DFT results

When a Ti interstitial defect in ordered Sc0.125Al0.875N (space group Cm) (alloy with an ordered atomic arrangement) is calculated with r2SCAN meta-GGA (remark: the spin is unsure; a lower state may be missing), the local moment on the Ti atom (charge +3, in its PAW sphere) is 0.80 μB, the local moment on the Ti atom (charge +2, in its PAW sphere) is 1.43 μB, the local moment on the Ti atom (charge +1, in its PAW sphere) is 1.85 μB, the local moment on the Ti atom (charge -1, in its PAW sphere) is 0.49 μB and the local moment on the Ti atom (charge -3, in its PAW sphere) is 0.28 μB.